Simulation summary

Ac6CrSi2S14 [P1] was studied in r2SCAN+rVV10, where its average volume of chromium atoms by Bader partitioning equals 12.2 Å^3, its average volume of actinium atoms by Bader partitioning equals 24.0 Å^3, its average volume of silicon atoms by Bader partitioning equals 5.5 Å^3 and its average volume of sulfur atoms by Bader partitioning equals 29.1 Å^3. double perovskite Sm2MgIrO6 was studied in r²SCAN, where its average volume of samarium atoms by Bader partitioning equals 14.7 Å^3, its average volume of magnesium atoms by Bader partitioning equals 4.4 Å^3, its average volume of iridium atoms by Bader partitioning equals 11.9 Å^3 and its average volume of oxygen atoms by Bader partitioning equals 12.2 Å^3. Within r²SCAN, the Y-Pd-Bi compound YPd9Bi2 [P4/mmm] is found to have an average volume of yttrium atoms by Bader partitioning of 13.2 Å^3, an average volume of palladium atoms by Bader partitioning of 17.3 Å^3 and an average volume of bismuth atoms by Bader partitioning of 18.8 Å^3. Within r2SCAN+rVV10, C18H13NO [C2/c] is found to have an average volume of carbon atoms by Bader partitioning of 10.6 Å^3, an average volume of hydrogen atoms by Bader partitioning of 6.7 Å^3, an average volume of oxygen atoms by Bader partitioning of 13.9 Å^3 and an average volume of nitrogen atoms by Bader partitioning of 11.3 Å^3. Within r²SCAN, the V-Pt-Ga compound V6PtGa5 [Immm] is found to have an average volume of vanadium atoms by Bader partitioning of 11.6 Å^3, an average volume of platinum atoms by Bader partitioning of 21.5 Å^3 and an average volume of gallium atoms by Bader partitioning of 16.0 Å^3. Within r2SCAN+rVV10, C6H6N4O4 [P-1] is found to have an average volume of carbon atoms by Bader partitioning of 8.6 Å^3, an average volume of hydrogen atoms by Bader partitioning of 3.6 Å^3, an average volume of oxygen atoms by Bader partitioning of 14.8 Å^3 and an average volume of nitrogen atoms by Bader partitioning of 10.9 Å^3. the Nb-Ni-Zn compound Nb2Ni3Zn [Fmmm] was studied in r²SCAN, where its average volume of niobium atoms by Bader partitioning equals 13.6 Å^3, its average volume of nickel atoms by Bader partitioning equals 13.1 Å^3 and its average volume of zinc atoms by Bader partitioning equals 12.6 Å^3. Within r2SCAN+U, FeVO4·H2O [P-1] is found to have an average volume of iron atoms by Bader partitioning of 7.6 Å^3, an average volume of vanadium atoms by Bader partitioning of 7.5 Å^3, an average volume of oxygen atoms by Bader partitioning of 15.4 Å^3 and an average volume of hydrogen atoms by Bader partitioning of 1.7 Å^3.